Simulation summary

Cu2HgSnS2Te2 (space group Fmm2, no. 42) by PBEsol+D3(BJ) → volume per atom 24 Å3/atom
Si5C3 (space group P-4m2, no. 115), under 1.5 GPa by vdW-DF-C09 → volume per atom 12 Å3/atom